With DFT-r2SCAN, we obtain for an O atom (bonded to 2 In and 1 Zn; 2.80 Å from the defect) at interstitial H (charge -1; as a hydroxyl; nearest metals Ga at 2.2 Å, Zn at 2.4 Å, In at 2.7 Å, Ga at 2.8 Å and Zn at 2.9 Å) in amorphous InGaZnO4 with a low mass density of 5.53 g cm⁻³ (remark: not checked against measurements; a learned potential made the glass; metals trap two of the electrons, and in HSE06 such forms are almost never as stable as charge +1; includes a lasting rearrangement of the glass; without the cell's charged background, about 0.2 eV higher per unit of positive charge; with the core hole its sign may differ) an initial-state ΔBE(O 1s) vs. the O mean in the defect-free film of -0.44 eV and an initial-state ΔBE(O 1s) vs. the same atom without the defect of 0.05 eV.